compound; system; method; remark; result
MgF2(110); ligand transfer F* + SiBr4 → Br* + SiFBr3, which hands Br to a top Mg atom (originally bonded to 5 F), A = 1.58 nm² per surface cell; ωB97M-V//r2SCAN+rVV10; not checked against measurements; energy of the most strongly bound state found relative to the separated reactants -1.18 eV
fluorinated wurtzite ZnO (10-10) surface with an F coverage of 11.9 nm⁻²; ligand transfer F* + ZrCl4 → Cl* + ZrFCl3, which hands Cl to a top Zn atom (originally bonded to 4 F and 1 O), A = 1.34 nm² per surface cell; RPBE//r2SCAN+rVV10; "not checked against measurements; the surface is metastable, as it has a lower form"; "energy of the most strongly bound state found relative to the separated reactants -0.71 eV; ΔE (most strongly bound state found → separated products) 0.10 eV"
ZnF2(110); ligand transfer F* + Al(CH3)3 → CH3* + AlF(CH3)2, which hands CH3 to a top Zn atom (originally bonded to 5 F), 1.65 nm² cell; HSE06-D3(BJ)//r2SCAN+rVV10; not checked against measurements; "energy of the most strongly bound state found relative to the separated reactants -1.99 eV; ΔE (most strongly bound state found → separated products) 2.13 eV"
amorphous AlF3; ligand transfer F* + Al(CH3)3 → CH3* + AlF(CH3)2, which hands CH3 to a top Al atom (originally bonded to 5 F), 1.39 nm² cell; RPBE//r2SCAN+rVV10; "not checked against measurements; one site of one small amorphous model"; "energy of the most strongly bound state found relative to the separated reactants -1.38 eV; ΔE (most strongly bound state found → separated products) 1.13 eV"